{"compound": "monoclinic HgK2IBr3", "space_group": "No. 4", "method": "r²SCAN+rVV10", "total magnetic moment per atom [μ_B/atom]": 0.00}
{"compound": "LiInI2", "space_group": "I4/mcm", "method": "r²SCAN+rVV10", "ρ_calc [g/cm^3]": 4.84, "energy above the convex hull of competing phases [meV/atom]": 26, "cohesive energy (E_coh) [eV atom⁻¹]": 2.71}
{"compound": "monoclinic Al2MgH8", "space_group": "No. 12", "method": "G0W0 with the Bethe-Salpeter equation (from r²SCAN)", "remark": "estimated for the indirect exciton, with the direct one at 5.29 eV", "computed optical bandgap at the G0W0/BSE level [eV]": 5.02}
{"compound": "chalcopyrite FeAgSe2", "method": "HSE06 hybrid DFT", "computed minimum direct band gap [eV]": 1.82, "ρ_calc [g/cm^3]": 5.42}
{"compound": "tetragonal PbHgRh", "space_group": "No. 127", "method": "r²SCAN+rVV10", "formation energy [eV atom⁻¹]": -0.09}
{"compound": "triclinic NbCo5Ba6O17", "space_group": "No. 1", "method": "r²SCAN+U", "ρ_calc [g/cm^3]": 6.14, "energy above the convex hull of competing phases [meV/atom]": 2}
{"compound": "orthorhombic Ga2PdDy", "space_group": "No. 63", "method": "DFT (PBE)", "shear modulus of elasticity [GPa]": 48.1, "elastic modulus (E) [GPa]": 124}
{"compound": "chalcostibite CuSbS2", "space_group": "No. 62", "method": "r²SCAN, on the structure from r²SCANh, of the electrons alone, at long wavelengths", "n_r2SCAN": 3.412, "birefringence calculated with r²SCAN": 0.181}
{"compound": "monoclinic FeLi3O4", "space_group": "No. 5", "method": "r²SCAN+U", "ρ_calc [g/cm^3]": 3.44, "energy above the convex hull of competing phases [meV/atom]": 121}
{"compound": "orthorhombic AlCrZr", "space_group": "No. 63", "method": "r2SCAN meta-GGA", "ρ_calc [g/cm^3]": 5.37, "energy above the convex hull of competing phases [meV/atom]": 58, "cohesive energy (E_coh) [eV atom⁻¹]": 4.56, "electronic DOS g(EF) [per eV per atom]": 0.75}
{"compound": "monoclinic Nb2SrO6", "space_group": "No. 14", "method": "r2SCAN meta-GGA", "ρ_calc [g/cm^3]": 5.14, "energy above the convex hull of competing phases [meV/atom]": -32, "cohesive energy (E_coh) [eV atom⁻¹]": 6.65, "measured": "density 5.11 g/cm³ (monoclinic, 298 K)"}
{"compound": "trigonal PbBaBr4", "space_group": "No. 150", "method": "HSE06 hybrid DFT", "computed minimum direct band gap [eV]": 3.65}